Computed values

Ba2Ag7Zn2 (No. 12) by DFT (r2SCAN) -> ε1 at 633 nm -11, ε″(633 nm) 7.6
La2HfPd9 (No. 123) by DFT (r2SCAN) -> N_5d(EF) of La in states/(eV·La atom) 0.32, N_4f(EF) of La in states/(eV·La atom) 0.035, N_5d(EF) of Hf in states/(eV·Hf atom) 0.35, N_4d(EF) of Pd in states/(eV·Pd atom) 0.043
CoPt2Sn4 (No. 166) by DFT (r2SCAN) -> stiffness matrix element C11 145 GPa, stiffness matrix element C12 79.7 GPa, stiffness matrix element C13 82.1 GPa, stiffness matrix element C33 199 GPa, stiffness matrix element C44 47.4 GPa, stiffness matrix element C14 6.9 GPa
Cs2IrCl5F (No. 107) by r2SCAN+rVV10 shifted to the HSE06 gap -> n⊥c (λ = 589 nm) 1.81, n (E ∥ c, λ = 589 nm) 1.64
ZrPdAuZn (No. 216) by DFT (r2SCAN) -> CIELAB lightness 70, a* -1, CIELAB b* (+ yellow, − blue) 7, C*ab 7
MgPuO4 (No. 14) by hybrid DFT (HSE06) -> calculated VBM–CBM gap 2.20 eV
Ca3Pd2Bi3 (Cmcm) by r2SCAN+rVV10 -> average QTAIM atomic volume of Ca 15.2 Å3, average QTAIM atomic volume of Pd 26.9 Å3, average QTAIM atomic volume of Bi 36.0 Å3
La2Ge3Si (No. 44) by DFT (r2SCAN) -> reflectance at 450 nm 50 %, reflectance at 550 nm 55 %, reflectance at 633 nm 59 %, reflectance at 650 nm 59 %
Sc4SiN3 (No. 194) by DFT (r2SCAN) -> Vzz(Si) -9.33 ×10²¹ V/m², quadrupole asymmetry parameter for silicon 0.00
CaMgCo2F8 (No. 65) by r2SCAN+U -> number of electrons in occupied 3d states per Co atom 7.1, DOS-weighted average of E − E_VBM over occupied Co 3d states -2.12 eV, number of electrons in occupied 2p states per F atom 5.8, DOS-weighted average of E − E_VBM over occupied F 2p states -3.81 eV
Li3IrF7 (No. 8) by hybrid DFT (HSE06) -> calculated VBM–CBM gap 2.12 eV
Sc3RuRh2Si3 (No. 38) by DFT (r2SCAN) -> enthalpy of formation -1.08 eV atom⁻¹